DFT results

Crystal & Symmetry & System & Method & D(E) averaged from about 0.4 eV below to about 0.4 eV above E$_F$ [states/eV per atom] \\
\hline
CaMg$_5$Sc$_4$ & P4/mmm, #123 & neutral vacancy on the Sc sublattice (next to 8 Mg and 6 Sc), 40-atom cell & HSE06 & 0.761 \\
ordered PtS$_{0.25}$Se$_{1.75}$ & P3m1, #156 & - & LDA & 0.242 \\
YNi$_2$Al$_3$ & P6/mmm, #191 & Ga on the Al site (site 1 of 2), 1 in 18 & HSE06 & 0.349 \\
Nb$_6$Zn$_7$ & R$\bar{3}$m, #166 & W on the Nb site (15-fold site), 1 in 24 & SOGGA & 0.658 \\